DFT results

Within rev-vdW-DF2, a layer of atomic nitrogen on the (101̄0) surface of ruthenium (N coverage of 4.3 atoms/nm²) (remark: this method missed its lab check on pure metals) is found to have a mean adsorption energy per adsorbed N atom with respect to gaseous NH₃ minus 3/2 H₂, negative = exothermic of 0.13 eV.
Within HSE, B on Ga's site next to a vacancy of Ga in zinc-blende GaAs [F-43m] (charge 0, spin 3/2, about Cs symmetry, nucleus: As with 1 B at 2.16 Å and 3 Ga at 2.49 Å, 3.47 Å from the atom with the most spin) (remark: the ground state is unsure) is found to have a ⁷⁵As nuclear quadrupole coupling constant of 36.8 MHz, an asymmetry parameter of the electric-field-gradient (EFG) tensor of 0.26, a net spin within the atom's Voronoi cell of 0.041 electrons, a s contribution to the site's PAW-sphere spin magnetisation of 0.004 electrons, a PAW-sphere p spin population of the atom of 0.023 electrons and an integrated d spin density inside the atomic PAW sphere of 0.001 electrons.